Computed values

Formula  Space group  Case  Theory  Remark  Result  experiment
SnReSe4  P3m1  on the lattice of SnReS4  GGA-PBE  -  average DOS within approximately ±0.2 eV of the Fermi level 0.577 states/eV per atom; spin polarization near the Fermi level 67.34 %; largest local spin magnetic moment μ_spin 0.865 μ_B  -
ZrHf3Si4  Pmm2  -  GGA-PBE  -  average DOS within approximately ±0.2 eV of the Fermi level 0.451 states/eV per atom  -
LiMgAuSn  F-43m  -  r²SCAN  -  average DOS within approximately ±0.2 eV of the Fermi level 0.141 states/eV per atom  -
NiCoB2  P21/m  -  GGA-PBEsol  -  average DOS within approximately ±0.2 eV of the Fermi level 0.462 states/eV per atom  -
Eu6CdIn  P-6m2  -  GGA-PBEsol  doubtful  average DOS within approximately ±0.2 eV of the Fermi level 1.656 states/eV per atom; spin polarization near the Fermi level 19.45 %  -
W3GeSi5  Fmm2  -  r2SCAN+D3(BJ)-ATM  doubtful: the average over energy may be far from the value at the Fermi level itself, and can even change the other way  average DOS within approximately ±0.2 eV of the Fermi level 0.073 states/eV per atom  -
Si2CGe  P3m1  -2% biaxial strain in the (10-10) plane  LDA  -  average DOS within approximately ±0.2 eV of the Fermi level 0.216 states/eV per atom; strain energy Es 8.822 meV atom⁻¹; average in-plane stress (tensile positive) -5.159 GPa  -
VTaSe4  P-6m2  -  LDA (VWN)  -  average DOS within approximately ±0.2 eV of the Fermi level 0.757 states/eV per atom; spin polarization near the Fermi level -18.78 %; largest local spin magnetic moment μ_spin 0.649 μ_B  -
TaNb3C2N2  I4/mmm  -  GGA-PBE  -  average DOS within approximately ±0.2 eV of the Fermi level 0.420 states/eV per atom  -
Ni4GeSi3  R3  -  r²SCAN  -  average DOS within approximately ±0.2 eV of the Fermi level 0.322 states/eV per atom  -
rock-salt TiN  Fm-3m  -  r²SCAN  -  average DOS within approximately ±0.2 eV of the Fermi level 0.408 states/eV per atom; average Fermi velocity 7.311 10⁵ m/s; Voigt–Reuss–Hill shear modulus 198.9 GPa; VRH-averaged elastic modulus E 487.6 GPa; elastic modulus C11 613.8 GPa; elastic modulus C12 137.7 GPa  shear modulus = 176.2 GPa, Young's modulus = 440 GPa, C11 = 625 GPa (cubic), C12 = 165 GPa (cubic)
Ge2GaSbTe5  R3m  -  rev-vdW-DF2  doubtful  average DOS within approximately ±0.2 eV of the Fermi level 0.400 states/eV per atom  -
RhCuAl  P3m1  at 9 GPa  PBEsol+SOC  -  average DOS within approximately ±0.2 eV of the Fermi level 0.440 states/eV per atom; average Fermi velocity 5.635 10⁵ m/s  -
NiAs-type PtSb  P63/mmc  -2% biaxial strain in the (0001) plane  GGA-PBE  -  average DOS within approximately ±0.2 eV of the Fermi level 0.490 states/eV per atom; average Fermi velocity 6.967 10⁵ m/s; average in-plane stress (tensile positive) -3.377 GPa  -
In2Al2N3P  Pmm2  +2.25% biaxial strain in the (001) plane  GGA-PBEsol  -  average DOS within approximately ±0.2 eV of the Fermi level 0.071 states/eV per atom; strain energy Es 6.197 meV atom⁻¹; average in-plane stress (tensile positive) 2.949 GPa  -
Ag  -  -  LDA  -  average DOS within approximately ±0.2 eV of the Fermi level 0.256 states/eV per atom; average Fermi velocity 14.39 10⁵ m/s  -